{"formula": "tetragonal SrScPt2In", "sg": "I-4m2, No. 119", "case": "Cd_In defect, 1 in 5", "xc": "PBEsol", "density of states within about 0.4 eV of the Fermi energy [states/eV per atom]": 0.637}
{"formula": "orthorhombic Mn2Al5Ga", "sg": "Cmmm, No. 65", "xc": "HISS", "density of states within about 0.4 eV of the Fermi energy [states/eV per atom]": 0.336, "spin polarization near EF [%]": -10.66, "largest single-site spin moment (m_max) [Bohr magnetons]": 4.220}
{"formula": "trigonal BaOsFeO6", "sg": "P312, No. 149", "case": "Fe_i^{×} defect, 27-atom cell", "xc": "r2SCAN+rVV10", "density of states within about 0.4 eV of the Fermi energy [states/eV per atom]": 0.362, "spin polarization near EF [%]": -40.01, "net spin magnetic moment per cell [Bohr magnetons]": 15.9, "largest single-site spin moment (m_max) [Bohr magnetons]": 3.817}
{"formula": "tetragonal Ba2PdAg3Ga4", "sg": "P-4m2, No. 115", "xc": "PBEsol", "density of states within about 0.4 eV of the Fermi energy [states/eV per atom]": 0.579}
{"formula": "PuRu2Si2", "sg": "I4/mmm", "xc": "PBEsol", "density of states within about 0.4 eV of the Fermi energy [states/eV per atom]": 1.752, "spin polarization near EF [%]": 69.25, "largest single-site spin moment (m_max) [Bohr magnetons]": 4.838}
{"formula": "rhombohedral AgZn2Ga", "sg": "R3m, No. 160", "case": "In_Zn defect (site 1 of 2), 25% In", "xc": "r2SCAN+D4", "density of states within about 0.4 eV of the Fermi energy [states/eV per atom]": 0.280}
{"formula": "rhombohedral MgMnIn4Se8", "sg": "R3m, No. 160", "case": "I_Se defect (next to 4 In), 1 in 16", "xc": "optB88-vdW", "remark": "not the ground state", "density of states within about 0.4 eV of the Fermi energy [states/eV per atom]": 0.152, "spin polarization near EF [%]": -0.38, "net spin magnetic moment per cell [Bohr magnetons]": 9.438, "largest single-site spin moment (m_max) [Bohr magnetons]": 4.186}
{"formula": "BaCuO2", "sg": "P4/mmm", "case": "neutral Cu vacancy, 32-atom cell", "xc": "LDA", "density of states within about 0.4 eV of the Fermi energy [states/eV per atom]": 0.674}
{"formula": "monoclinic MnCr2Co6Ge3", "sg": "C2/m, No. 12", "xc": "PBEsol", "density of states within about 0.4 eV of the Fermi energy [states/eV per atom]": 0.631, "spin polarization near EF [%]": 65.73, "largest single-site spin moment (m_max) [Bohr magnetons]": 2.878, "enthalpy of mixing ΔH_mix from the P4/mmm end members MnCo2Ge and CrCo2Ge [meV/atom]": 3.166}
{"formula": "monoclinic Hf2ZrC3", "sg": "C2/m, No. 12", "case": "v_C^{×} defect (next to 3 Hf and 3 Zr), 24-atom cell", "xc": "r2SCAN+SOC", "density of states within about 0.4 eV of the Fermi energy [states/eV per atom]": 0.193}
{"formula": "hexagonal VWRu6", "sg": "P-6m2, No. 187", "case": "neutral vanadium on the Ru site (site 1 of 2), 24-atom cell", "xc": "r2SCAN", "density of states within about 0.4 eV of the Fermi energy [states/eV per atom]": 0.965}
{"formula": "Sr3Ga2Al2", "sg": "C2/m", "case": "Tl substituting for Al, 1 in 8", "xc": "r2SCAN+rVV10", "density of states within about 0.4 eV of the Fermi energy [states/eV per atom]": 0.548}
{"formula": "trigonal Co12Al11CdSi6", "sg": "P31m, No. 157", "xc": "HSE06", "density of states within about 0.4 eV of the Fermi energy [states/eV per atom]": 0.446}
{"formula": "tetragonal Cu3BiSe4", "sg": "I-42m, No. 121", "case": "Zr_Bi defect, 1 in 4", "xc": "PBEsol", "density of states within about 0.4 eV of the Fermi energy [states/eV per atom]": 0.563}
{"formula": "rhombohedral Hf4C3S", "sg": "R-3m, No. 166", "case": "O_i^{×} defect, 32-atom cell", "xc": "BLYP", "density of states within about 0.4 eV of the Fermi energy [states/eV per atom]": 0.201}
{"formula": "Mn5Si3-type Zr5Si3", "sg": "P6_3/mcm, No. 193", "case": "Bi_Zr defect (8-fold site), 5% Bi", "xc": "AM05", "density of states within about 0.4 eV of the Fermi energy [states/eV per atom]": 0.591}
{"formula": "HfNbSn2S8", "case": "v_S^{×} defect (site 5 of 8) in a sheet, 36-atom cell", "xc": "PBEsol", "density of states within about 0.4 eV of the Fermi energy [states/eV per atom]": 0.253}
{"formula": "tetragonal HfZr12Zn3", "sg": "P4/mmm, No. 123", "xc": "MGGAC", "density of states within about 0.4 eV of the Fermi energy [states/eV per atom]": 0.951}
{"formula": "rutile VO2", "sg": "P42/mnm", "case": "Ir substituting for V, 1 in 8", "xc": "MGGAC", "density of states within about 0.4 eV of the Fermi energy [states/eV per atom]": 0.291, "spin polarization near EF [%]": 98.74, "net spin magnetic moment per cell [Bohr magnetons]": 6, "largest single-site spin moment (m_max) [Bohr magnetons]": 1.224}
{"formula": "trigonal Sr3HfFe2O9", "sg": "P-3m1, No. 164", "xc": "LDA", "density of states within about 0.4 eV of the Fermi energy [states/eV per atom]": 0.282, "spin polarization near EF [%]": -18.63, "largest single-site spin moment (m_max) [Bohr magnetons]": 2.666}
{"formula": "hexagonal NbW3S6Se2", "sg": "P-6m2, No. 187", "case": "v_W^{×} defect (site 2 of 2), 36-atom cell", "xc": "GFN1-xTB (tight binding)", "density of states within about 0.4 eV of the Fermi energy [states/eV per atom]": 0.408}
{"formula": "orthorhombic HfTi3C2N2", "sg": "Pmmm, No. 47", "case": "O_N defect (next to 2 Hf and 4 Ti), 25% O", "xc": "vdW-DF-cx", "density of states within about 0.4 eV of the Fermi energy [states/eV per atom]": 0.286}
{"formula": "rhombohedral Pt6Zn8Al", "sg": "R-3, No. 148", "case": "H_i^{×} defect, 30-atom cell", "xc": "HISS", "density of states within about 0.4 eV of the Fermi energy [states/eV per atom]": 0.299}
{"formula": "chromium gallium carbide MAX phase", "case": "W_Cr defect, 1 in 16", "xc": "PBEsol", "density of states within about 0.4 eV of the Fermi energy [states/eV per atom]": 0.881}
{"formula": "tetragonal VPt8", "sg": "I4/mmm, No. 139", "case": "Ti_Pt defect (next to 10 Pt and 2 V), 1 in 24", "xc": "PBEsol", "density of states within about 0.4 eV of the Fermi energy [states/eV per atom]": 0.939, "spin polarization near EF [%]": 4.50, "net spin magnetic moment per cell [Bohr magnetons]": 0.585, "largest single-site spin moment (m_max) [Bohr magnetons]": 0.286}
{"formula": "monoclinic Mo2VReS8", "sg": "Cm, No. 8", "case": "N_S defect (site 6 of 8), 1 in 16", "xc": "r2SCAN+D3(BJ)", "density of states within about 0.4 eV of the Fermi energy [states/eV per atom]": 0.283}
{"formula": "Y6PdIn2", "sg": "P-62m", "case": "neutral In vacancy, 27-atom cell", "xc": "r2SCAN", "density of states within about 0.4 eV of the Fermi energy [states/eV per atom]": 1.288}
{"formula": "tetragonal V5Sb4", "sg": "I4/m, No. 87", "case": "Nb_V defect (12-fold site), 1 in 15", "xc": "r2SCAN+SOC", "density of states within about 0.4 eV of the Fermi energy [states/eV per atom]": 0.692}
{"formula": "trigonal Mg3Y3Au2Al", "sg": "P31m, No. 157", "case": "Ca_Mg defect, 1 in 9", "xc": "PBEsol", "density of states within about 0.4 eV of the Fermi energy [states/eV per atom]": 0.644}
{"formula": "Sr2CuO2ClI", "sg": "I4mm", "case": "neutral I vacancy, 35-atom cell", "xc": "HSE06", "density of states within about 0.4 eV of the Fermi energy [states/eV per atom]": 0.077}
{"formula": "TiWMn4", "sg": "F-43m", "xc": "HSE06", "density of states within about 0.4 eV of the Fermi energy [states/eV per atom]": 0.809}
{"formula": "tetragonal LaYSb", "sg": "P4/nmm, No. 129", "xc": "r2SCAN", "density of states within about 0.4 eV of the Fermi energy [states/eV per atom]": 0.907, "GH [GPa]": 35.38, "VRH-averaged elastic modulus E [GPa]": 88.64, "elastic constant C11 [GPa]": 96.74, "elastic constant C12 [GPa]": 49.30, "elastic constant C13 [GPa]": 29.45}